Computed values

| formula | system | functional | remark | fraction of the rearranged anion's excess-electron orbital lying outside the occupied free-atom shells [%] | spatial extent (rms radius) of the excess-electron orbital in the anion at its rearranged geometry [Å] |
|---|---|---|---|---|---|
| gaseous SnMe3(Me-amd) | name: (N,N'-dimethylacetamidinato)trimethyltin | ωB97M-V//ωB97X-D3(BJ) | the ion is at best metastable | 5 | 2.4 |